First-principles data

We ran WC on MgTi3N (Pm-3m) and found that its enthalpy of formation is -0.78 eV per atom.